At the transition-state theory on optB88-vdW//r2SCAN+rVV10 (no better than guessing on published processes) level, the initial uptake of MoCl5 after the inhibitor pinacolborane (100 Pa; a layer with a one-molecule gap in each cell wherever it stays) on bare Mo(110) vs. amorphous Si3N4, NH2 and NH densities 4.3 and 4.3 nm⁻² (precursor at 10 Pa) (remark: r2SCAN+rVV10 missed its lab check on sticking probabilities; first steps on ideal surfaces, not a film's selectivity; one patch of a glass that a learned potential made; the slab has a lower form; this approach missed its lab check on selectivity; uptake on Mo(110) is rough; uptake on Si3N4 may be too high) shows a base-10 logarithm of the uptake rate on Mo(110) relative to Si3N4 at 250 °C of 0.0, a base-10 logarithm of the uptake rate on Mo(110) relative to Si3N4 at 400 °C of 0.0 and a base-10 logarithm of the uptake rate on Mo(110) relative to Si3N4 at 550 °C of 0.4.